Calculated properties

In2Sc (space group I41/amd)
functional: r²SCAN
EFG tensor eigenvalue V_zz for Sc: -0.68 ×10²¹ V/m²
EFG asymmetry parameter η at the Sc site: 0.53
magnitude of the Sc quadrupole coupling constant: 3.63 MHz
highest Sc NQR frequency: 0.754 MHz

Pa2FeCdO8 (space group I-4)
functional: r²SCAN
EFG tensor eigenvalue V_zz for Cd: 9.75 ×10²¹ V/m²
EFG asymmetry parameter η at the Cd site: 0.00
EFG tensor eigenvalue V_zz for Fe: 1.03 ×10²¹ V/m²
EFG asymmetry parameter η at the Fe site: 0.01

ScAg4In (space group P6/mmm)
functional: r²SCAN
EFG tensor eigenvalue V_zz for In: -14.6 ×10²¹ V/m²
EFG asymmetry parameter η at the In site: 0.00
magnitude of the In quadrupole coupling constant: 272 MHz
highest In NQR frequency: 45.3 MHz

FeNb3B7 (space group Cmcm)
functional: r²SCAN
EFG tensor eigenvalue V_zz for Fe: -1.75 ×10²¹ V/m²
EFG asymmetry parameter η at the Fe site: 0.46

Sc4ZnSnN2 (space group P-6m2)
functional: r²SCAN
EFG tensor eigenvalue V_zz for Zn: -10.1 ×10²¹ V/m²
EFG asymmetry parameter η at the Zn site: 0.00
magnitude of the Zn quadrupole coupling constant: 29.7 MHz
highest Zn NQR frequency: 8.90 MHz
EFG tensor eigenvalue V_zz for Sn: -32.6 ×10²¹ V/m²
EFG asymmetry parameter η at the Sn site: 0.00

ThYbGe2O7 (space group C2)
functional: r²SCAN
EFG tensor eigenvalue V_zz for Th: -46.4 ×10²¹ V/m²
EFG asymmetry parameter η at the Th site: 0.92
magnitude of the Th quadrupole coupling constant: 3492 MHz
highest Th NQR frequency: 937 MHz
EFG tensor eigenvalue V_zz for Ge: 6.13 ×10²¹ V/m²
EFG asymmetry parameter η at the Ge site: 0.15

PaCuLiS3 (space group P21/m)
functional: r²SCAN
EFG tensor eigenvalue V_zz for Li: -0.041 ×10²¹ V/m²
EFG asymmetry parameter η at the Li site: 0.55
magnitude of the Li quadrupole coupling constant: 0.039 MHz
highest Li NQR frequency: 0.021 MHz
EFG tensor eigenvalue V_zz for Cu: 0.36 ×10²¹ V/m²
EFG asymmetry parameter η at the Cu site: 0.48

SnCu2Te4 (space group I-42m)
functional: r2SCAN+rVV10
EFG tensor eigenvalue V_zz for Cu: -0.28 ×10²¹ V/m²
EFG asymmetry parameter η at the Cu site: 0.00
magnitude of the Cu quadrupole coupling constant: 1.48 MHz
highest Cu NQR frequency: 0.742 MHz
EFG tensor eigenvalue V_zz for Sn: 1.74 ×10²¹ V/m²
EFG asymmetry parameter η at the Sn site: 0.00

InAu2Tb2 (space group P4/mbm)
functional: r²SCAN
EFG tensor eigenvalue V_zz for In: 6.94 ×10²¹ V/m²
EFG asymmetry parameter η at the In site: 0.00
magnitude of the In quadrupole coupling constant: 130 MHz
highest In NQR frequency: 21.6 MHz

Ti4MnSe8 (space group F-43m)
functional: r²SCAN
EFG tensor eigenvalue V_zz for Mn: 0.23 ×10²¹ V/m²
EFG asymmetry parameter η at the Mn site: 0.00
magnitude of the Mn quadrupole coupling constant: 1.83 MHz
highest Mn NQR frequency: 0.550 MHz
EFG tensor eigenvalue V_zz for Ti: 1.91 ×10²¹ V/m²
EFG asymmetry parameter η at the Ti site: 0.07

CoYB (space group P4/nmm)
functional: r2SCAN+rVV10
EFG tensor eigenvalue V_zz for B: 0.72 ×10²¹ V/m²
EFG asymmetry parameter η at the B site: 0.00
magnitude of the B quadrupole coupling constant: 0.705 MHz
highest B NQR frequency: 0.353 MHz

RuCuAgF6 (space group P42nm)
functional: r²SCAN
EFG tensor eigenvalue V_zz for Ag: -4.16 ×10²¹ V/m²
EFG asymmetry parameter η at the Ag site: 0.52
EFG tensor eigenvalue V_zz for Cu: 7.18 ×10²¹ V/m²
EFG asymmetry parameter η at the Cu site: 0.55
magnitude of the Cu quadrupole coupling constant: 38.2 MHz
highest Cu NQR frequency: 20.0 MHz

Sr2GaSnAs (space group P21/m)
functional: r2SCAN+rVV10
EFG tensor eigenvalue V_zz for Ga: 12.5 ×10²¹ V/m²
EFG asymmetry parameter η at the Ga site: 0.27
magnitude of the Ga quadrupole coupling constant: 51.6 MHz
highest Ga NQR frequency: 26.1 MHz
EFG tensor eigenvalue V_zz for Sn: -6.73 ×10²¹ V/m²
EFG asymmetry parameter η at the Sn site: 0.91

C12H11NO4 (space group P-1)
functional: r2SCAN+rVV10
EFG tensor eigenvalue V_zz for N: -7.51 ×10²¹ V/m²
EFG asymmetry parameter η at the N site: 0.11
magnitude of the N quadrupole coupling constant: 3.71 MHz
highest N NQR frequency: 2.89 MHz

Y2Fe2Co15 (space group R-3m)
functional: r²SCAN
EFG tensor eigenvalue V_zz for Y: 3.22 ×10²¹ V/m²
EFG asymmetry parameter η at the Y site: 0.00
EFG tensor eigenvalue V_zz for Fe: 0.67 ×10²¹ V/m²
EFG asymmetry parameter η at the Fe site: 0.00

Zn2Pt2Ca (space group I4/mmm)
functional: r²SCAN
EFG tensor eigenvalue V_zz for Ca: 1.04 ×10²¹ V/m²
EFG asymmetry parameter η at the Ca site: 0.00
magnitude of the Ca quadrupole coupling constant: 1.02 MHz
highest Ca NQR frequency: 0.219 MHz

MnPb2KBr8 (space group P2/m)
functional: r2SCAN+U+rVV10
EFG tensor eigenvalue V_zz for K: 1.26 ×10²¹ V/m²
EFG asymmetry parameter η at the K site: 0.41
magnitude of the K quadrupole coupling constant: 1.84 MHz
highest K NQR frequency: 0.945 MHz
EFG tensor eigenvalue V_zz for Pb: 4.89 ×10²¹ V/m²
EFG asymmetry parameter η at the Pb site: 0.93

Sn4Au3AgLa2 (space group P-4m2)
functional: r²SCAN
EFG tensor eigenvalue V_zz for La: 4.96 ×10²¹ V/m²
EFG asymmetry parameter η at the La site: 0.15
magnitude of the La quadrupole coupling constant: 24.7 MHz
highest La NQR frequency: 5.28 MHz
EFG tensor eigenvalue V_zz for Ag: -5.10 ×10²¹ V/m²
EFG asymmetry parameter η at the Ag site: 0.00

UY3K4S8 (space group R-3m)
functional: r2SCAN+rVV10
EFG tensor eigenvalue V_zz for Y: 1.96 ×10²¹ V/m²
EFG asymmetry parameter η at the Y site: 0.28

BiAgS2 (space group R-3m)
functional: r²SCAN
EFG tensor eigenvalue V_zz for Ag: 0.96 ×10²¹ V/m²
EFG asymmetry parameter η at the Ag site: 0.00
EFG tensor eigenvalue V_zz for Bi: 3.08 ×10²¹ V/m²
EFG asymmetry parameter η at the Bi site: 0.00
magnitude of the Bi quadrupole coupling constant: 31.4 MHz
highest Bi NQR frequency: 5.24 MHz

AlNi6Mn (space group P4/mmm)
functional: r²SCAN
EFG tensor eigenvalue V_zz for Mn: -0.32 ×10²¹ V/m²
EFG asymmetry parameter η at the Mn site: 0.00
magnitude of the Mn quadrupole coupling constant: 2.53 MHz
highest Mn NQR frequency: 0.760 MHz
EFG tensor eigenvalue V_zz for Al: -0.11 ×10²¹ V/m²
EFG asymmetry parameter η at the Al site: 0.00

AgAsSe3F6 (space group C2/m)
functional: r2SCAN+rVV10
EFG tensor eigenvalue V_zz for As: -0.96 ×10²¹ V/m²
EFG asymmetry parameter η at the As site: 0.32
magnitude of the As quadrupole coupling constant: 7.25 MHz
highest As NQR frequency: 3.69 MHz

TiYC2 (space group P63/mmc)
functional: r²SCAN
EFG tensor eigenvalue V_zz for Y: -3.37 ×10²¹ V/m²
EFG asymmetry parameter η at the Y site: 0.00
EFG tensor eigenvalue V_zz for Ti: -4.57 ×10²¹ V/m²
EFG asymmetry parameter η at the Ti site: 0.00
magnitude of the Ti quadrupole coupling constant: 27.3 MHz
highest Ti NQR frequency: 5.85 MHz

Hf5FeSb2 (space group I4/mcm)
functional: r²SCAN
EFG tensor eigenvalue V_zz for Fe: 2.56 ×10²¹ V/m²
EFG asymmetry parameter η at the Fe site: 0.00
EFG tensor eigenvalue V_zz for Sb: 14.2 ×10²¹ V/m²
EFG asymmetry parameter η at the Sb site: 0.81
magnitude of the Sb quadrupole coupling constant: 186 MHz
highest Sb NQR frequency: 50.7 MHz